r2SCAN+rVV10 predicts that monoclinic P21/c Hf$_{0.5}$Zr$_{0.5}$O$_2$ co-doped with Ba (6.25%) and Nb (12.5%) on the cation sublattice (fully relaxed, single Hf$_{13}$Zr$_{13}$Nb$_4$Ba$_2$O$_{64}$ SQS) (remark: the monoclinic phase is strongly distorted) has an effective number of nearest neighbors of Ba of 7.2, a mean bond length of barium atoms of 2.529 angstrom, an effective number of nearest neighbors of O of 3.0 and a mean bond length of oxygen atoms of 2.110 angstrom.